Computed values

| compound | space group | system | functional | surface energy [J/m²] |
|---|---|---|---|---|
| C2H4O2SeS | Pc | (011) surface | r²SCAN+rVV10 | 0.18 |
| Gd$_{8}$Al$_{7}$SbO$_{24}$ | P$\bar{1}$ | (1 0 0) surface | r²SCAN | 1.17 |